With DFT (PBEsol), we obtain for TiCu$_{2}$Ga$_{5}$ intermetallic [I4/mmm, #139] an average DOS within approximately ±0.2 eV of the Fermi level of 0.294 states/eV per atom. Calculations on Ga$_{2}$MgS$_{2}$Se$_{2}$ [P1, #1] with DFT (PBEsol) yield a ΔH$_{f}$ of -0.84 eV atom⁻¹.